[r²SCAN+U] FeLu3Na4O8 (C2/m): volume = 12.5 Å³ per atom
[DFT (r2SCAN)] Co2Sr3O5I2 (C2/m): volume = 18.8 Å³ per atom
[r²SCAN+rVV10] Ba2SbBSe5 (C2): volume = 31.5 Å³ per atom
[DFT (r2SCAN)] Cu3CaSi4O12 (Im-3): volume = 8.3 Å³ per atom
[DFT-PBE] Cs6Te2S (Immm): volume = 55.7 Å³ per atom
[r²SCAN+rVV10] FeSc2O5H (P3m1): volume = 10.8 Å³ per atom
[DFT (r2SCAN)] Co3BeP2 (P212121): volume = 9.8 Å³ per atom
[hybrid DFT (HSE06)] hexagonal antiperovskite Ba3SbN (P6_3/mmc): volume = 33.3 Å³ per atom
[DFT (r2SCAN)] V2Si2O7 (C2/m): volume = 10.8 Å³ per atom
[DFT (r2SCAN)] Ba2Mn3As4 (Cmmm): volume = 24.6 Å³ per atom
[DFT (r2SCAN)] tavorite-type basic iron sulfate: volume = 10.6 Å³ per atom
[r²SCAN+U] Na3CrCl6 (P-31c): volume = 24.1 Å³ per atom